Simulation summary

Within LAK on r2SCAN geometries, a Ga atom (bonded to 4 O; 2.32 Å from the defect) at interstitial H (charge -1; as a hydroxyl; nearest metals Ga at 2.3 Å, Zn at 2.5 Å, Zn at 2.8 Å, Ga at 2.9 Å and In at 2.9 Å) in amorphous In-Ga-Zn oxide (In:Ga:Zn = 2:3:1) (remark: such values missed their lab check; a learned potential made the glass; it may ionize in a larger cell; metals trap two of the electrons, and in HSE06 such forms are almost never as stable as charge +1) is found to have a C_Q (e²qQ/h) of ⁷¹Ga of 11.7 MHz.